Formula, Space group, Functional, Result
hexagonal La3Pd3Au2, P-62m, r2SCAN, "electrons per atom (filled shells, La 5d) 2.1; band centre from the Fermi level (filled shells, La 5d) -2.61 eV; electrons per atom (filled shells, La 4f) 0.2; band centre from the Fermi level (filled shells, La 4f) -2.53 eV; electrons per atom (filled shells, Pd 4d) 9.3; band centre from the Fermi level (filled shells, Pd 4d) -3.07 eV"
triclinic C6H18Cl3InO3S3, P-1, r2SCAN+rVV10, "electrons per atom (filled shells, C 2p) 3.4; band centre from the valence band top (filled shells, C 2p) -4.81 eV; electrons per atom (filled shells, O 2p) 4.8; band centre from the valence band top (filled shells, O 2p) -3.01 eV; electrons per atom (filled shells, S 3p) 2.7; band centre from the valence band top (filled shells, S 3p) -4.27 eV"
orthorhombic Zr2Pt, Pnma, r2SCAN, "electrons per atom (filled shells, Zr 4d) 3.0; band centre from the Fermi level (filled shells, Zr 4d) -2.44 eV; electrons per atom (filled shells, Pt 5d) 8.7; band centre from the Fermi level (filled shells, Pt 5d) -4.53 eV"
rhombohedral PuWN3, R3c, r2SCAN, "electrons per atom (filled shells, Pu 6d) 1.3; band centre from the Fermi level (filled shells, Pu 6d) -4.55 eV; electrons per atom (filled shells, Pu 5f) 5.2; band centre from the Fermi level (filled shells, Pu 5f) -0.93 eV; electrons per atom (filled shells, W 5d) 3.4; band centre from the Fermi level (filled shells, W 5d) -5.40 eV"
orthorhombic SrZn5, Cmcm, r2SCAN, "electrons per atom (filled shells, Zn 3d) 10; band centre from the Fermi level (filled shells, Zn 3d) -7.53 eV"
tetragonal RbInNpCl6, P4_2nm, r2SCAN+U, "electrons per atom (filled shells, Rb 4p) 6.0; band centre from the valence band top (filled shells, Rb 4p) -9.51 eV; electrons per atom (filled shells, In 5s) 1.9; band centre from the valence band top (filled shells, In 5s) -1.64 eV; electrons per atom (filled shells, In 5p) 0.7; electrons per atom (filled shells, Np 6d) 2.1"
Rb2Na3I5, C2/m, r2SCAN+rVV10, "electrons per atom (filled shells, Rb 4p) 6.0; band centre from the valence band top (filled shells, Rb 4p) -9.71 eV; electrons per atom (filled shells, I 5p) 5.7; band centre from the valence band top (filled shells, I 5p) -0.89 eV"
Mn2Sb3Te, Pm, r2SCAN, "electrons per atom (filled shells, Mn 3d) 5.5; band centre from the Fermi level (filled shells, Mn 3d) -3.31 eV; electrons per atom (filled shells, Sb 5s) 1.8; band centre from the Fermi level (filled shells, Sb 5s) -9.31 eV; electrons per atom (filled shells, Sb 5p) 3.5; band centre from the Fermi level (filled shells, Sb 5p) -2.84 eV"
tetragonal Nb2VSi2, P4/mbm, r2SCAN, "electrons per atom (filled shells, Nb 4d) 4.5; band centre from the Fermi level (filled shells, Nb 4d) -2.83 eV; electrons per atom (filled shells, V 3d) 3.9; band centre from the Fermi level (filled shells, V 3d) -1.81 eV; electrons per atom (filled shells, Si 3p) 2.8; band centre from the Fermi level (filled shells, Si 3p) -4.09 eV"
orthorhombic Cs2Pu2F7, Cmmm, r2SCAN+U, "electrons per atom (filled shells, F 2p) 5.6; band centre from the Fermi level (filled shells, F 2p) -7.37 eV"
orthorhombic Ag7Zn5In, Imm2, r2SCAN, "electrons per atom (filled shells, In 5p) 2.8; band centre from the Fermi level (filled shells, In 5p) -2.87 eV"
BaAgAs2, Cmcm, r2SCAN+rVV10, "electrons per atom (filled shells, Ba 5p) 6.0; band centre from the Fermi level (filled shells, Ba 5p) -13.54 eV; electrons per atom (filled shells, Ag 4d) 9.8; band centre from the Fermi level (filled shells, Ag 4d) -5.09 eV; electrons per atom (filled shells, As 4s) 1.8; band centre from the Fermi level (filled shells, As 4s) -10.69 eV"
monoclinic Cs2Ni2PaS4, C2/m, r2SCAN, "electrons per atom (filled shells, Cs 5p) 5.9; band centre from the valence band top (filled shells, Cs 5p) -9.90 eV; electrons per atom (filled shells, Ni 3d) 8.8; band centre from the valence band top (filled shells, Ni 3d) -1.43 eV; electrons per atom (filled shells, Pa 6d) 2.9; electrons per atom (filled shells, Pa 5f) 1.7"
triclinic Li3Cu2HP4O14, P-1, r2SCAN+U, "electrons per atom (filled shells, O 2p) 5.1; band centre from the valence band top (filled shells, O 2p) -2.99 eV"
tetragonal LaSbTe, P4/nmm, r2SCAN+rVV10, "electrons per atom (filled shells, La 5d) 2.1; electrons per atom (filled shells, La 4f) 0.2; band centre from the Fermi level (filled shells, La 4f) -1.37 eV; electrons per atom (filled shells, Sb 5s) 1.7; band centre from the Fermi level (filled shells, Sb 5s) -8.98 eV; electrons per atom (filled shells, Sb 5p) 3.3"
TiNi6In, P4/mmm, r2SCAN, "electrons per atom (filled shells, In 5p) 2.5; band centre from the Fermi level (filled shells, In 5p) -4.10 eV"
rhombohedral ScAu4Al3, R-3m, r2SCAN, "electrons per atom (filled shells, Sc 3d) 2.0; band centre from the Fermi level (filled shells, Sc 3d) -2.26 eV; electrons per atom (filled shells, Au 5d) 9.6; band centre from the Fermi level (filled shells, Au 5d) -5.66 eV; electrons per atom (filled shells, Al 3p) 2.4; band centre from the Fermi level (filled shells, Al 3p) -4.43 eV"
orthorhombic Cs2PdBi2, Cmcm, r2SCAN+rVV10, "electrons per atom (filled shells, Bi 6p) 3.8; band centre from the valence band top (filled shells, Bi 6p) -1.48 eV"
cubic Fe4SnP12, Im-3, r2SCAN, "electrons per atom (filled shells, Fe 3d) 7.0; band centre from the Fermi level (filled shells, Fe 3d) -1.79 eV; electrons per atom (filled shells, Sn 5s) 1.8; band centre from the Fermi level (filled shells, Sn 5s) -6.09 eV; electrons per atom (filled shells, Sn 5p) 1.8; electrons per atom (filled shells, P 3p) 3.4"
monoclinic Tl4BiBr7, C2/m, r2SCAN+rVV10, "electrons per atom (filled shells, Br 4p) 5.4; band centre from the valence band top (filled shells, Br 4p) -1.71 eV"
tetragonal Sc4Rh, I4/m, r2SCAN, "electrons per atom (filled shells, Sc 3d) 1.8; band centre from the Fermi level (filled shells, Sc 3d) -1.31 eV; electrons per atom (filled shells, Rh 4d) 8.4; band centre from the Fermi level (filled shells, Rh 4d) -2.93 eV"
Sc3Ni2RuGa3, P-62m, r2SCAN, "electrons per atom (filled shells, Ga 4s) 1.2; band centre from the Fermi level (filled shells, Ga 4s) -6.79 eV; electrons per atom (filled shells, Ga 4p) 2.4; band centre from the Fermi level (filled shells, Ga 4p) -2.74 eV"
orthorhombic CoIrSi, Pnma, r2SCAN, "electrons per atom (filled shells, Co 3d) 7.8; band centre from the Fermi level (filled shells, Co 3d) -2.16 eV; electrons per atom (filled shells, Ir 5d) 8.1; band centre from the Fermi level (filled shells, Ir 5d) -3.71 eV; electrons per atom (filled shells, Si 3p) 2.9; band centre from the Fermi level (filled shells, Si 3p) -5.23 eV"
orthorhombic LaIrCd, Cmcm, r2SCAN, "electrons per atom (filled shells, La 5d) 2.3; band centre from the Fermi level (filled shells, La 5d) -2.65 eV; electrons per atom (filled shells, La 4f) 0.2; band centre from the Fermi level (filled shells, La 4f) -1.79 eV; electrons per atom (filled shells, Ir 5d) 8.1; band centre from the Fermi level (filled shells, Ir 5d) -2.45 eV"
triclinic C16H17NO6, P-1, r2SCAN+rVV10, "electrons per atom (filled shells, C 2p) 2.7; band centre from the valence band top (filled shells, C 2p) -4.95 eV; electrons per atom (filled shells, H 1s) 0.7; band centre from the valence band top (filled shells, H 1s) -5.27 eV; electrons per atom (filled shells, O 2p) 4.4; band centre from the valence band top (filled shells, O 2p) -3.92 eV"
C12H8BrFO, Cc, r2SCAN+rVV10, "electrons per atom (filled shells, Br 4p) 5.0; band centre from the valence band top (filled shells, Br 4p) -2.56 eV; electrons per atom (filled shells, F 2p) 5.3; band centre from the valence band top (filled shells, F 2p) -6.07 eV"
orthorhombic La4SnTe2S, Imma, r2SCAN+rVV10, "electrons per atom (filled shells, S 3p) 4.6; band centre from the Fermi level (filled shells, S 3p) -4.43 eV"
orthorhombic Sc6Zn5, Immm, r2SCAN, "electrons per atom (filled shells, Sc 3d) 2.1; band centre from the Fermi level (filled shells, Sc 3d) -1.44 eV; electrons per atom (filled shells, Zn 3d) 9.9; band centre from the Fermi level (filled shells, Zn 3d) -7.25 eV"
monoclinic CrMoF5, P2_1/c, r2SCAN+U, "electrons per atom (filled shells, Cr 3d) 4.3; band centre from the valence band top (filled shells, Cr 3d) -1.33 eV; electrons per atom (filled shells, Mo 4d) 3.8; band centre from the valence band top (filled shells, Mo 4d) -3.92 eV; electrons per atom (filled shells, F 2p) 5.6; band centre from the valence band top (filled shells, F 2p) -5.95 eV"
rhombohedral Co2NiIrAl4, R-3m, r2SCAN, "electrons per atom (filled shells, Co 3d) 8.0; band centre from the Fermi level (filled shells, Co 3d) -2.20 eV; electrons per atom (filled shells, Ni 3d) 8.9; band centre from the Fermi level (filled shells, Ni 3d) -2.56 eV; electrons per atom (filled shells, Ir 5d) 8.3; band centre from the Fermi level (filled shells, Ir 5d) -3.73 eV"
LaPdBr, P-3m1, r2SCAN+rVV10, "electrons per atom (filled shells, La 5d) 1.8; band centre from the valence band top (filled shells, La 5d) -2.83 eV; electrons per atom (filled shells, La 4f) 0.2; band centre from the valence band top (filled shells, La 4f) -2.43 eV; electrons per atom (filled shells, Pd 4d) 9.3; band centre from the valence band top (filled shells, Pd 4d) -2.93 eV"
tetragonal SrIn5Ga, P4/mmm, r2SCAN, "electrons per atom (filled shells, In 5s) 1.3; band centre from the Fermi level (filled shells, In 5s) -4.90 eV; electrons per atom (filled shells, In 5p) 1.9; band centre from the Fermi level (filled shells, In 5p) -2.92 eV; electrons per atom (filled shells, Ga 4s) 1.1; band centre from the Fermi level (filled shells, Ga 4s) -6.38 eV"